crystal  symmetry  functional  remark  result
Cs$_{2}$Hg$_{2}$ThS$_{5}$  P2/c  r2SCAN+rVV10  -  calculated least direct gap with spin-orbit coupling 2.49 eV
RbPu$_{2}$F$_{7}$  Cmmm  DFT-HSE06  -  calculated least direct gap 3.75 eV
Ca$_{2}$ZrRh$_{3}$  Cmmm  DFT-r2SCAN  metallic, and in good metals electrons carry most of the heat  bulk over shear modulus 2.41; longitudinal sound speed 4.61 km/s; transverse sound speed 2.38 km/s; mean sound speed 2.67 km/s; Debye temperature 298 K; minimum lattice thermal conductivity 0.74 W/(m K)
monoclinic Tl2SmP2S7  C2/c, no. 15  r2SCAN+rVV10  -  hole mass (along b) 0.65 m_e; hole mass (at 11° from the normal to the bc plane) 2.1 m_e; hole mass (at 11° from c) 6.7 m_e
ZrTiCo  P2$_{1}$/m  DFT-r2SCAN  -  permittivity at 633 nm (ε1) 1.4; permittivity at 633 nm (ε2) 22
C$_{9}$H$_{16}$N$_{2}$O$_{3}$  P-1  r2SCAN+rVV10  -  elastic constant (C45) -4.2 GPa; elastic constant (C46) 0.3 GPa; elastic constant (C56) 0.1 GPa
Rb$_{2}$Ra$_{2}$O$_{3}$  C2/m  r2SCAN+rVV10  -  mean Bader basin volume (Rb) 29.2 Å³; mean Bader basin volume (Ra) 33.7 Å³; mean Bader basin volume (O) 18.9 Å³
AgBiGeTe3  Imm2  r2SCAN+rVV10  -  density 7.57 g/cm³
Cs2BaThS4  P2/m  r2SCAN+rVV10  -  bulk over shear modulus 1.87; longitudinal sound speed 3.70 km/s; transverse sound speed 2.07 km/s; mean sound speed 2.30 km/s; Debye temperature 212 K; minimum lattice thermal conductivity 0.42 W/(m K)
ScPd2In2  R-3m  DFT-r2SCAN  -  states at the Fermi level per eV per atom of its element (Sc 3d) 0.60; states at the Fermi level per eV per atom of its element (Pd 4d) 0.16; states at the Fermi level per eV per atom of its element (In 5s) 0.050; states at the Fermi level per eV per atom of its element (In 5p) 0.23
Li$_{3}$PuTi$_{2}$S$_{6}$  C2/m  DFT-r2SCAN  -  states at Fermi level with spin-orbit coupling 0.12 per eV per atom
K$_{4}$InO$_{3}$  P-1  DFT-r2SCAN  -  mean Bader charge (K) 0.79 e; mean Bader charge (In) 1.07 e; mean Bader charge (O) -1.41 e
YAgInSn  Pmmm  DFT-r2SCAN  -  states at Fermi level with spin-orbit coupling 0.31 per eV per atom
Cs$_{2}$WSCl$_{5}$  I4mm  r2SCAN+U+rVV10  -  Neel temperature 2.8 K; mean field temperature 6.5 K; Curie Weiss temperature -5.1 K; magnon bandwidth 3.7 meV; fastest magnon speed 2.6 km/s
columbite cobalt niobate  -  r2SCAN+U  -  magnetisation 0.34 T
Cu$_{3}$Mn$_{3}$Te$_{2}$O$_{16}$  Cm  DFT-HSE06  -  calculated least direct gap 0.44 eV
La6InGa5  Immm  DFT-r2SCAN  -  absorption of a small sphere in water (400 to 700 nm) 16 μm²/μm³; absorption of a small sphere in water (700 to 1350 nm) 3.4 μm²/μm³
Sr$_{3}$Ag$_{2}$Ge$_{4}$  C2/m  DFT-r2SCAN  -  wavelength (dip in reflectance) 700 nm; reflectance (dip in reflectance) 40 %
Na$_{2}$FeGeF$_{6}$  P1  r2SCAN+U  -  mean Bader basin volume (Na) 8.3 Å³; mean Bader basin volume (Fe) 10.1 Å³; mean Bader basin volume (Ge) 14.7 Å³; mean Bader basin volume (F) 15.5 Å³
MgInSn3  Ama2  DFT-r2SCAN  -  electrons per atom (filled shells, In 5s) 1.2; band centre from the Fermi level (filled shells, In 5s) -5.41 eV; electrons per atom (filled shells, In 5p) 2.0; band centre from the Fermi level (filled shells, In 5p) -3.16 eV; electrons per atom (filled shells, Sn 5s) 1.5; band centre from the Fermi level (filled shells, Sn 5s) -6.96 eV
K4MnO4  P-1  r2SCAN+U  -  field gradient Vzz (Mn) 4.07 ×10²¹ V/m²; field gradient's asymmetry (Mn) 0.64; quadrupole coupling size (Mn) 32.5 MHz; highest NQR line (Mn) 9.12 MHz
Ba$_{2}$Au$_{4}$InSi$_{3}$  P-4m2  DFT-r2SCAN  -  mean Bader charge (Ba) 1.30 e; mean Bader charge (Au) -0.93 e; mean Bader charge (In) 0.48 e; mean Bader charge (Si) 0.21 e
orthorhombic C4H6AgN3O5  Pnma  r2SCAN+rVV10  -  nearest neighbours (N–H) 1.02 Å; nearest neighbours (C–H) 1.09 Å; nearest neighbours (C–O) 1.25 Å; nearest neighbours (O–N) 1.25 Å; nearest neighbours (Ag–O) 2.34 Å
Ti$_{2}$AuGa  Cmmm  DFT-r2SCAN  -  electrons per atom (filled shells, Ti 3d) 2.9; band centre from the Fermi level (filled shells, Ti 3d) -1.75 eV; electrons per atom (filled shells, Au 5d) 9.5; band centre from the Fermi level (filled shells, Au 5d) -5.43 eV; electrons per atom (filled shells, Ga 4s) 1.2; band centre from the Fermi level (filled shells, Ga 4s) -6.88 eV
SrPdAu$_{2}$Ge  Imm2  DFT-r2SCAN  -  unscreened plasma energy of free electrons 5.04 eV; least unscreened plasma energy over polarisations 4.56 eV; lowest plasmon 11.21 eV; plasmonic quality −ε1/ε2 at 633 nm 0.25; sunlight absorbed by an opaque piece 39 %; daylight through a 10 nm film 34 %
Na$_{3}$LiMo$_{2}$O$_{8}$·6H$_{2}$O  R3c  DFT-r2SCAN  -  bulk over shear modulus 1.98; longitudinal sound speed 4.58 km/s; transverse sound speed 2.52 km/s; mean sound speed 2.80 km/s; Debye temperature 382 K; minimum lattice thermal conductivity 1.1 W/(m K)
YMnGe  P4/nmm  DFT-r2SCAN  -  resistivity times mean free path along worst axis 245 ×10⁻¹⁶ Ω m²
Na3RuCl7  Cm  r2SCAN+rVV10  -  formation energy -1.46 eV/atom
CaZn$_{11}$Ge  C2/m  DFT-r2SCAN  metallic, and in good metals electrons carry most of the heat  bulk over shear modulus 1.80; longitudinal sound speed 4.42 km/s; transverse sound speed 2.50 km/s; mean sound speed 2.78 km/s; Debye temperature 329 K; minimum lattice thermal conductivity 0.83 W/(m K)
Ba$_{2}$Mg(PO$_{4}$)$_{2}$  P2$_{1}$/c  DFT-r2SCAN  -  gap slope with pressure 60.8 meV/GPa; calculated gap slope with log volume -4.56 eV; calculated least direct gap slope with log volume -4.62 eV; hydrostatic bulk modulus 75.1 GPa
Cs$_{4}$PaU$_{3}$S$_{12}$  Im-3m  r2SCAN+rVV10  -  electron effective mass 5.00 m_e
Cs$_{3}$Pb$_{2}$CdBr$_{9}$  P-3m1  r2SCAN+rVV10  -  mean Bader charge (Cs) 0.88 e; mean Bader charge (Pb) 1.19 e; mean Bader charge (Cd) 1.09 e; mean Bader charge (Br) -0.68 e